Simulation summary

[PET-MAD-S 1.6 (machine-learned potential)] TaW₂Mo₂ in Cm: mean atomic volume = 16 A^3/atom
[revTPSS] ordered In₀.₅Al₁.₅O₃ in R3: directionally averaged hole effective mass (harmonic mean) = 2.002 m_e